r²SCAN predicts that La<sub>2</sub>Ag<sub>3</sub>Sn<sub>2</sub> (C2/m) has an interband contribution to ε<sub>2</sub> at 3 eV of 11 and an interband contribution to ε<sub>2</sub> at 5 eV of 7.0.

r²SCAN gives SrPt2Al2 (I4/mmm) a strontium 4d density of states at the Fermi energy per eV per strontium atom of 0.37, a platinum 5d density of states at the Fermi energy per eV per platinum atom of 0.21 and an aluminum 3p density of states at the Fermi energy per eV per aluminum atom of 0.40.

r²SCAN gives YScMo<sub>2</sub>C<sub>3</sub> (Cm) a volume per atom of 14.0 Å^3/atom.

r²SCAN gives Sc5GeBi2 (Pnma) a g(E<sub>F</sub>) of 0.71 per eV per atom.